First-principles data

bare a-HfO₂ surface, surface Hf atom (bonded to 5 O, and to O of the adsorbate; 1.9 Å below the adsorbate-free surface's top heavy atom) beside reacted H2O (split into OH (on Hf) and H (on O)), adsorbate coverage of 0.84 per nm² | HSE06 ΔSCF on r2SCAN+rVV10 geometries (remark: its lab check passed, but had no case like this; one small patch, and a learned potential made the glass; its calibration, in a metal, may not carry over; other products may be lower; less sure for a transition metal in a compound) | Hf 4f7/2 binding energy (referenced to the vacuum level of the adsorbate-free surface, calibrated to one measured line): 21.66 eV
initially clean Nb(110) after adsorption of 6.5 F atoms per nm², reaction 1/2 F2(g) → F(surface), surface unit cell of 0.92 nm² | rev-vdW-DF2//r2SCAN+rVV10 (remark: r2SCAN+rVV10 missed its lab check) | cumulative average reaction energy up to this coverage, starting from zero: -4.79 eV | mean energy of reaction for raising the coverage from 4.3 per nm² to this value: -4.83 eV
(0001) surface of β-Si₃N₄ terminated by Cl (6.0 nm⁻²) and NH (6.0 nm⁻²), etch step (*N)2(*NH)SiCl + HCl(g) + H2O(g) → (*N)2SiCl2···*NH2 + H2O(g) (HCl adding across the Si-N back bond (to *NH), with H2O as the proton's relay), 1.50 nm² supercell | HSE06-D3(BJ)//r2SCAN+rVV10 (remark: r2SCAN+rVV10 missed its lab check on barriers; a higher saddle may lie on the way; a lower path may exist) | reaction barrier measured from the adsorbed initial state: 2.12 eV | ΔE‡ measured from the separated reactants: 1.53 eV | Ea,rev (from an intermediate): 0.46 eV | effective barrier (largest energy rise from an earlier to a later state along the pathway, including desorption): 2.31 eV
bare Cu(111), C atom (bonded to 3 H and C; one of 3 alike) of intact adsorbed tBuNH2, coverage 1.14 per nm² | r2SCAN+rVV10 | minimum C–H bond length: 1.09 Å | longest C–H bond length: 1.10 Å | C–C bond length: 1.52 Å | height z (z = 0 at the top heavy atom of the adsorbate-free surface): 3.2 Å
Si diffusion along the coincidence interface of Rh(111) with Al-terminated α-Al2O3(0001), matched at 3:1 surface cells, rotated by 30°, Al2O3 strained by -2.2% and -2.2% | DFT (PBEsol) (remark: the same calculation in r2SCAN missed its lab check; an idealized interface; the cell's two interfaces act on each other across the thin layer) | ΔE_seg (reference: most stable solute site in bulk Rh, negative = segregation favored): -0.40 eV
a-InGaZnO₄ (low density, 5.53 g/cc), O atom (bonded to 2 Ga and 1 Zn; 3.62 Å from the defect) at interstitial H (charge +1; as a hydroxyl; nearest metals Ga at 2.3 Å, Zn at 2.4 Å, Zn at 2.5 Å, Zn at 2.5 Å and Ga at 2.9 Å) | DFT (r2SCAN) (remark: not checked against measurements; a learned potential made the glass; without the cell's charged background, about 0.2 eV higher per unit of positive charge; with the core hole its sign may differ) | initial-state O 1s core-level shift (CLS) from the mean O binding energy in the defect-free film: 0.23 eV | ΔEB(O 1s, initial state) with respect to the same site in the defect-free cell: 0.10 eV
amorphous Ga-Zn oxide (Ga:Zn = 1:5), Ga atom (bonded to 4 O at 1.80 to 1.89 Å) (the lower in coupling of 2 such), defect-free, quenched sample 3 | LAK on r2SCAN geometries (remark: such values missed their lab check; a learned potential made the glass) | ⁷¹Ga quadrupolar coupling constant C_Q: -14.5 MHz
oxidation of the Si-Si bond in the Si(OH)₃-Si(OH)₃ cluster (a model for silicon) by H₂O₂ in aqueous medium, explicit solvation by 3 extra waters, 1 molar etchant, oxidation in more than one elementary step | B3LYP-D4/C-PCM (remark: this method missed its lab check) | free energy rise between the two structures that determine the ωB97M-V barrier (25 °C): 73.6 kJ/mol
amorphous gallium zinc oxide with an atomic Ga:Zn ratio of 1:2, Ga atom (bonded to 4 O; 3.82 Å from the defect) at an O vacancy (charge 0; the missing O was bonded to 1 Ga and 3 Zn; nearest metals Zn at 1.4 Å, Ga at 1.7 Å, Zn at 2.5 Å, Zn at 2.7 Å and Zn at 2.8 Å) | HSE06 on r2SCAN geometries (remark: such values missed their lab check; a learned potential made the glass) | ⁷¹Ga quadrupolar coupling constant C_Q: 20.7 MHz
otherwise H-passivated 3C-SiC(001)-2×1, reaction NH2* → NH* + H* (decomposition of an adsorbed fragment; the group's H moves to a surface Si atom that is bonded to its site) at the two atoms of one dimer (Si-NH2 and bare Si), surface cell area 1.52 nm² | r2SCAN+rVV10 (remark: other bonds change too; the reference surface relaxed to a lower form) | ZPE(final state) − ZPE(initial state): -0.13 eV
Sr adatom on a free-standing 1H-WS₂ monolayer with two neighbouring V_S2 column vacancies, top and bottom S missing in each | rev-vdW-DF2 on r2SCAN+rVV10 geometries (remark: not checked against measurements) | barrier to cross the sheet from its landing position: 5.20 eV
fluorinated rutile SnO₂ (110) facet with 9.3 × 10¹⁴ F atoms/cm², reaction Sn* + 4 F* + CH3SH(g) → Sn vacancy + SnF3(SCH3)(g) + HF(g) at a top Sn atom (originally bonded to 5 O and 1 F), surface unit cell of 1.29 nm² | rev-vdW-DF2//r2SCAN+rVV10 (remark: r2SCAN+rVV10 missed its lab check on which materials etch; sensitive to the slab's thickness) | net reaction energy per atom removed: 4.29 eV
wurtzite GaN in P63mc, B on Ga's site next to Mg on Ga's site, charge 0, spin 1/2, about C1 symmetry, nucleus: Mg with 4 N at 2.03 to 2.13 Å, part of the defect, 3.81 Å from the atom with the most spin | r2SCAN on HSE06 geometries | ²⁵Mg nuclear quadrupole coupling constant: 4.70 MHz | net spin within the atom's Voronoi cell: 0.000 electrons
c-boron nitride, defect pair of a H interstitial and Be incorporated on the B sublattice (Hᵢ–Be(B)), ground-state configuration in each charge state | DD-r2SCAN (remark: not checked against measurements) | V_rel (q = 0): 5.1 Å^3 | lower bound over defect orientations of the formation energy change per unit tensile biaxial strain in the (001) plane, defect charge 0: -227 meV/% | largest (most positive or least negative) strain derivative of the formation energy among defect orientations, (001) biaxial tension, q = 0: -161 meV/% | lowest slope of formation energy vs. tensile strain among defect orientations, uniaxial stress along [110], charge 0: -142 meV/% | strain derivative of the defect formation energy for uniaxial stress along [110] (tensile strain positive), charge state 0, maximum over defect orientations: -64 meV/%
gaseous HfCl2(NEt2), name: dichloro(diethylamido)hafnium | binary-encounter-Bethe (BEB) theory on G0W0 levels//ωB97X-D3(BJ) (remark: not checked against measurements) | total EI cross section (50 eV): 24.7 Å² | total EI cross section (70 eV): 25.7 Å² | total EI cross section (100 eV): 24.7 Å² | total EI cross section (200 eV): 19.3 Å² | total EI cross section (500 eV): 11.2 Å² | total EI cross section (1000 eV): 6.72 Å²
SiH₄_ad on the mixed Co–Si termination of CoSi(100) already covered by Si adatoms at an areal density of 13.7 nm⁻², 1.17 nm² surface supercell | optB88-vdW//rev-vdW-DF2 (remark: the same calculation in rev-vdW-DF2 missed its lab check on clean surfaces; it may split as it lands; it binds differently on the clean surface) | change in adsorption energy relative to the clean surface (positive = weaker binding): 0.62 eV
cubic elemental silicon in Fd-3m, No. 227, rhodium impurity on silicon site at an intrinsic (vacancy-type) Frank partial dislocation, Burgers vector 1/3⟨111⟩, line along ⟨110⟩, fault plane (111), core structure: 5/7 ring, with every atom fourfold, one defect per 15.4 Å of line | DFT (r2SCAN) | distance between Rh and its closest neighboring atom at the core, charge 0: 2.26 Å | Löwdin Q(Rh), core site, charge state 0: 0.20 e | Hirshfeld moment on the Rh atom at the dislocation core (q = 0): 0.17 μB | distance from the dislocation core center to the most stable site, q = 0: 1.1 Å | Voronoi excess volume, before segregation, of its most favourable core site at charge 0: -5.0 %
α-Al₂O₃ (0001) (hydroxylated, bridging OH: 15.3 nm⁻²), Al atom (bonded to 3 O, and to O of the surface) of intact adsorbed Al(OiPr)3, adsorbate coverage of 0.73 per nm² | HSE06 ΔSCF on r2SCAN+rVV10 geometries (remark: its lab check passed, but had no case like this; its calibration, in a metal, may not carry over) | Al 2p3/2 binding energy (referenced to the vacuum level of the adsorbate-free surface, calibrated to one measured line): 78.18 eV
HfSSe (Se-Hf-S from the bottom) on HfSe₂ bilayer in AbC BcA stacking, sites labeled bottom to top, uppercase for anions and lowercase for cations, strained to the same lattice parameter | rev-vdW-DF2 (remark: not checked against measurements) | electrostatic potential of the top vacuum region relative to the bottom one: 35.6 mV | frequency of the shearing vibration between rigid layers: 9.2 cm⁻¹ | wavenumber of the rigid-layer breathing mode: 27.4 cm⁻¹
bare β-Ga2O3(010), etch step PF3(g) → F (on 2 Ga) + PF2 (on 1 Ga and 1 O), with the surface's Ga-O parted (PF3 breaking its P-F bond), 1.37 nm² cell | RPBE//r2SCAN+rVV10 (remark: not checked against measurements; the adsorbed state is a chemically bound adduct; the path starts from an adduct; the surface is metastable, as it has a lower form) | binding energy of the reactant to the surface (negative if bound): -0.10 eV
cubic ordered In₀.₇₅Al₀.₂₅As in P-43m, No. 215, Pt incorporated on the In sublattice (Pt(In)), chemically ordered alloy | DD-RSH-CAM | highest stable defect charge state: 1 e | lowest stable net charge: -1 e
CuBr(110), reaction Cu* + Br* + HCl(g) → CuCl* + HBr(g) at a top Cu atom (originally bonded to 3 Br), 1.78 nm² cell | ωB97M-V//r2SCAN+rVV10 (remark: not checked against measurements; the whole slab distorted, so it may not be the real surface) | reaction energy of the ligand's uptake: 0.25 eV
amorphous indium gallium oxide with an atomic In:Ga ratio of 1:1, H atom (neighbours Ga at 1.65 Å (which has 4 O), In at 1.94 Å (5 O); nearest O at 2.35 and 2.48 Å; H at 2.05 Å) at an O vacancy holding two H (charge 0; as two H on metals; the missing O was bonded to 2 In and 2 Ga; nearest metals Ga at 2.2 Å, Ga at 2.2 Å, In at 2.3 Å, In at 2.8 Å and In at 3.4 Å) | HSE06 on r2SCAN geometries (remark: such values missed their lab check, which had only other elements; a learned potential made the glass) | C_Q(²H): 0.051 MHz | quadrupolar asymmetry: 0.83
Si₅₂N₅₆H₁₆ model of Si-rich a-SiN:H with 13% hydrogen content, one Ar atom, deepest energy well in a single cell, centered 2.47 Å from the closest atom of the undisturbed matrix, with a closest contact of 2.62 Å between Ar and H | r2SCAN+rVV10 (remark: not checked against measurements; the glass is a bond-switching model) | solution energy E_sol (gas-phase reference, negative = bound): -0.03 eV | ZPE correction to the solution energy: 0.02 eV
gallium(III) arsenide, defect pair of a H interstitial and B incorporated on the Ga sublattice (Hᵢ–B(Ga)), charge +1, Cs symmetry, local vibrational mode: the 4th highest of 6 | DFT (r2SCAN) (remark: the structure may be metastable in r2SCAN) | mode kinetic energy fraction on the defect B: 0.93 | mode kinetic energy fraction on As at 2.18 Å from the defect B atom (higher value of 2 such neighbors): 0.02 | fractional contribution to the mode's kinetic energy from the smaller contributor of 2 arsenic atoms 2.18 Å from the defect's boron: 0.02 | vibration angle of the defect's B atom from a ⟨110⟩ direction: 0 deg
monoclinic ZrO₂(-111) hydroxylated to 4.5 bridged OH groups/nm², Br atom (in Br3Zr; bonded to Zr, and to Zr of the surface; accepting an H bond from O) of the adsorbed product of the step O-H* + ZrBr4 → O-ZrBr3* + HBr, adsorbate coverage of 0.75 per nm² | r2SCAN ΔSCF on r2SCAN+rVV10 geometries (remark: its lab check passed, but had no case like this; the product may have lower forms) | Br 3d5/2 binding energy (referenced to the vacuum level of the adsorbate-free surface, calibrated to one measured line): 73.57 eV
substitutional Sn on an Ga site with added H near the amorphous Al₂O₃/amorphous InGaZnO₄ interface, a-InGaZnO₄ side of interface 2, d = 2.5 Å | DFT (r2SCAN) (remark: one site in one model; shallow levels aren't counted) | thermodynamically stable charge state for all Fermi levels in the gap of amorphous InGaZnO₄: 2 e
Ru(chd) adsorbed on Ru/Si-terminated CsCl-type RuSi(110) precovered with 14.4 Si per nm², 0.97 nm² cell, chd: 1,3-cyclohexadiene | rev-vdW-DF2 (remark: this method missed its lab check on clean surfaces; the surface itself rearranges) | formation energy, ΔE_form, using solid Ru, CH₄ gas and H₂ gas as references: 4.69 eV | change in adsorption energy relative to the clean surface (positive = weaker binding): -1.15 eV
amorphous In-Ga-Zn-O (In:Ga:Zn = 2:3:1), In atom (with a share of the trapped electrons; neighbours O at 2.12, 2.19, 2.23 and 2.45 Å; nearest metal In at 2.75 Å; 2.91 Å from the defect) at interstitial H (charge -1; as a hydroxyl; nearest metals Ga at 2.5 Å, In at 2.7 Å, Ga at 2.9 Å, In at 2.9 Å and Ga at 3.1 Å) | DFT (r2SCAN) (remark: a learned potential made the glass; metals trap two of the electrons, and in HSE06 such forms are almost never as stable as charge +1) | sphere-projected s population difference for the same atom (defective minus defect-free): 0.13
the gas-phase protolysis SiCl3OH + H2O → SiCl2(OH)2 + HCl | transition-state theory with Eckart tunneling on ωB97M-V//ωB97X-D3(BJ) (remark: this method missed its lab check on rates; part of the path wasn't followed, so the barrier may be higher) | log10 rate constant (cm3 molecule-1 s-1, 100 °C, high-P limit): -23.8 | log10 rate constant (cm3 molecule-1 s-1, 200 °C, high-P limit): -21.8 | log10 rate constant (cm3 molecule-1 s-1, 300 °C, high-P limit): -20.4 | log10 rate constant (cm3 molecule-1 s-1, 400 °C, high-P limit): -19.5
(111) face of bare iridium, ordered monolayer of the carboxylic acid C12H22O2 (R-COOH → RCOO* + ½ H2, R = undec-10-enyl), grafting density 5.24 molecules/nm², 1 per simulation cell | rev-vdW-DF2 (remark: this kind of calculation missed its lab check; such changes were mostly too negative) | coating-induced work function change: -1.90 eV
bare Al(111), F atom (in F4W; bonded to W) of the adsorbed product of the step WF5* → WF4* + F* (earlier: WF6 dissociates at its bond to F), coverage 0.91 per nm² | RPBE ΔSCF on r2SCAN+rVV10 geometries (remark: its lab check passed, but had no case like this; not fully relaxed in its magnetic state; may be in another magnetic state; the product may have lower forms) | BE(F 1s) relative to the Fermi edge with single-line experimental calibration: 684.42 eV